Crystal  Symmetry  Functional  Result  measured
Ta5V7O24  Pm  r²SCAN+U  D_calc 6.97 g/cc; signed distance to the hull of all other phases (positive above) 15 meV/atom  -
Li4RuSi  P4/nmm  DFT (r2SCAN)  D_calc 2.80 g/cc; cohesive energy Ec 3.18 eV/atom  -
CaGeSe2  Pm  r²SCAN+rVV10  D_calc 4.49 g/cc; signed distance to the hull of all other phases (positive above) 37 meV/atom; cohesive energy Ec 4.17 eV/atom  -
LiBiS2  I4_1/amd  DFT (r2SCAN)  D_calc 5.38 g/cc; signed distance to the hull of all other phases (positive above) 12 meV/atom; cohesive energy Ec 3.28 eV/atom  -
RbNbO3  P4mm  DFT (r2SCAN)  D_calc 4.64 g/cc; signed distance to the hull of all other phases (positive above) 19 meV/atom; cohesive energy Ec 5.85 eV/atom  -
AgCuO  Cmme  r²SCAN+U  D_calc 6.85 g/cc  -
Ru2B3  P63/mmc  DFT (r2SCAN)  D_calc 8.25 g/cc; signed distance to the hull of all other phases (positive above) 104 meV/atom; cohesive energy Ec 6.49 eV/atom; total DOS at the Fermi energy 0.31 per eV per atom  density = 8.32 g/cm³ (hexagonal, theoretical density)
rock-salt ScSe  Fm-3m  DFT (r2SCAN)  D_calc 5.06 g/cc; signed distance to the hull of all other phases (positive above) 33 meV/atom; cohesive energy Ec 5.08 eV/atom; total DOS at the Fermi energy 0.60 per eV per atom  -
Cd2P2Se6  R-3  rev-vdW-DF2  D_calc 5.11 g/cc; signed distance to the hull of all other phases (positive above) -47 meV/atom  density = 5.12 g/cm³ (rhombohedral, experimental)
RbCeCuSe3  Cmcm  r²SCAN+rVV10  D_calc 5.29 g/cc; signed distance to the hull of all other phases (positive above) -52 meV/atom; cohesive energy Ec 4.38 eV/atom  -
NaCl-type BaPo  -  DFT-PBEsol  D_calc 6.49 g/cc; signed distance to the hull of all other phases (positive above) -229 meV/atom  density = 6.3 g/cm³ (halite type)
FeB-type ZrGe  -  DFT (r2SCAN)  D_calc 7.23 g/cc; signed distance to the hull of all other phases (positive above) -27 meV/atom; cohesive energy Ec 5.65 eV/atom; total DOS at the Fermi energy 0.17 per eV per atom  -
BaLaNbVO6  P-421m  DFT (r2SCAN)  D_calc 6.60 g/cc; cohesive energy Ec 6.57 eV/atom; total DOS at the Fermi energy 0.20 per eV per atom  -
TaO(AsO4)  C2  DFT (r2SCAN)  D_calc 6.44 g/cc; signed distance to the hull of all other phases (positive above) 26 meV/atom; cohesive energy Ec 5.78 eV/atom  -
TlBiS4  Pcca  r²SCAN+rVV10  D_calc 6.16 g/cc; signed distance to the hull of all other phases (positive above) 41 meV/atom; cohesive energy Ec 3.14 eV/atom  -
Mg4VO5  R-3m  r²SCAN+U  D_calc 4.01 g/cc; signed distance to the hull of all other phases (positive above) 8 meV/atom  -